CdZnSeS (space group R3m, #160) / an optimally tuned hybrid (PBE-based) / tuned share of exact exchange at short range: 33.8 % / spread of the Wannier function that it's tuned on: 2.95 Å²
spinel magnesium orthogermanate / an optimally tuned hybrid (PBE-based) / tuned share of exact exchange at short range: 31.7 % / spread of the Wannier function that it's tuned on: 0.86 Å²
chalcopyrite cadmium silicon phosphide / an optimally tuned hybrid (PBE-based) / tuned share of exact exchange at short range: 22.7 % / spread of the Wannier function that it's tuned on: 3.12 Å²
Sr2Sb2O7 (space group Imma) / an optimally tuned hybrid (PBE-based) / tuned share of exact exchange at short range: 28.0 % / spread of the Wannier function that it's tuned on: 1.10 Å²
ZnAlAsSe (space group R3m, #160) / an optimally tuned hybrid (PBE-based) / tuned share of exact exchange at short range: 32.2 % / spread of the Wannier function that it's tuned on: 3.33 Å²
LuAP (LuAP) / an optimally tuned hybrid (PBE-based) / tuned share of exact exchange at short range: 31.5 % / spread of the Wannier function that it's tuned on: 1.06 Å²
ZnBeSe2 (space group I-42d, #122) / an optimally tuned hybrid (PBE-based) / tuned share of exact exchange at short range: 35.5 % / spread of the Wannier function that it's tuned on: 2.85 Å²
Cu2Al2Te3S (space group C2, #5) / an optimally tuned hybrid (PBE-based) / tuned share of exact exchange at short range: 32.8 % / spread of the Wannier function that it's tuned on: 3.11 Å²
PbSnTe2 (space group R-3m, #166) / an optimally tuned hybrid (PBE-based) / tuned share of exact exchange at short range: 23.0 % / spread of the Wannier function that it's tuned on: 5.75 Å²
ordered Bi2Te2.5S0.5 (space group Cm, #8) / an optimally tuned hybrid (PBE-based) / tuned share of exact exchange at short range: 20.9 % / spread of the Wannier function that it's tuned on: 5.33 Å²
scheelite calcium tungstate / an optimally tuned hybrid (PBE-based) / tuned share of exact exchange at short range: 24.7 % / spread of the Wannier function that it's tuned on: 1.09 Å²
sulvanite-type copper tantalum selenide / an optimally tuned hybrid (PBE-based) / tuned share of exact exchange at short range: 28.1 % / spread of the Wannier function that it's tuned on: 2.49 Å²
TiGeO4 (space group Cmmm) / an optimally tuned hybrid (PBE-based) / tuned share of exact exchange at short range: 24.7 % / spread of the Wannier function that it's tuned on: 0.91 Å²
wurtzite-derived Mg2SbN3 (space group Cmc21, #36) / an optimally tuned hybrid (PBE-based) / tuned share of exact exchange at short range: 23.2 % / spread of the Wannier function that it's tuned on: 1.56 Å²
NaLa5Te8 (space group I-4, #82) / an optimally tuned hybrid (PBE-based) / tuned share of exact exchange at short range: 28.3 % / spread of the Wannier function that it's tuned on: 3.65 Å²
sulvanite Cu3NbSe4 (space group P-43m) / an optimally tuned hybrid (PBE-based) / tuned share of exact exchange at short range: 25.7 % / spread of the Wannier function that it's tuned on: 2.59 Å²
Sr3Al2As4 (space group C2/c, #15) / an optimally tuned hybrid (PBE-based) / tuned share of exact exchange at short range: 28.5 % / spread of the Wannier function that it's tuned on: 3.47 Å²
ScGaO3 (space group Pna21) / an optimally tuned hybrid (PBE-based) / tuned share of exact exchange at short range: 27.1 % / spread of the Wannier function that it's tuned on: 1.04 Å²
roquesite (copper indium sulfide) / an optimally tuned hybrid (PBE-based) / tuned share of exact exchange at short range: 25.0 % / spread of the Wannier function that it's tuned on: 3.80 Å²
Ca(SH)Br (space group P63mc, #186) / an optimally tuned hybrid (PBE-based) / tuned share of exact exchange at short range: 45.8 % / spread of the Wannier function that it's tuned on: 1.84 Å²
Hf3SiO8 (space group I-42m, #121) / an optimally tuned hybrid (PBE-based) / tuned share of exact exchange at short range: 26.8 % / spread of the Wannier function that it's tuned on: 1.11 Å²
orthorhombic La2TiO5 / an optimally tuned hybrid (PBE-based) / tuned share of exact exchange at short range: 23.9 % / spread of the Wannier function that it's tuned on: 1.53 Å²
eulytite (bismuth orthosilicate) / an optimally tuned hybrid (PBE-based) / tuned share of exact exchange at short range: 27.5 % / spread of the Wannier function that it's tuned on: 0.98 Å²
wurtzite-derived Zn3MoN4 / an optimally tuned hybrid (PBE-based) / tuned share of exact exchange at short range: 15.1 % / spread of the Wannier function that it's tuned on: 1.79 Å²
Ba4Zr3O10 (space group I4/mmm) / an optimally tuned hybrid (PBE-based) / tuned share of exact exchange at short range: 24.1 % / spread of the Wannier function that it's tuned on: 1.56 Å²
Mg2Ge3O8 (space group C2/m, #12) / an optimally tuned hybrid (PBE-based) / tuned share of exact exchange at short range: 29.5 % / spread of the Wannier function that it's tuned on: 0.83 Å²
AsS2 (space group P21) / an optimally tuned hybrid (PBE-based) / tuned share of exact exchange at short range: 25.4 % / spread of the Wannier function that it's tuned on: 2.30 Å²
GeAs4Se7 (space group P-3m1, #164) / an optimally tuned hybrid (PBE-based) / tuned share of exact exchange at short range: 19.4 % / spread of the Wannier function that it's tuned on: 5.63 Å²
Y4N2S3 (space group C2/m, #12) / an optimally tuned hybrid (PBE-based) / tuned share of exact exchange at short range: 16.3 % / spread of the Wannier function that it's tuned on: 2.16 Å²
barium yttrium oxide (BaY2O4) (space group Pnma, #62) / an optimally tuned hybrid (PBE-based) / tuned share of exact exchange at short range: 26.3 % / spread of the Wannier function that it's tuned on: 1.52 Å²
Mg3WN4 (space group Pmn21, #31) / an optimally tuned hybrid (PBE-based) / tuned share of exact exchange at short range: 20.5 % / spread of the Wannier function that it's tuned on: 1.63 Å²
KIn5S8 (space group Cm, #8) / an optimally tuned hybrid (PBE-based) / tuned share of exact exchange at short range: 24.8 % / spread of the Wannier function that it's tuned on: 2.49 Å²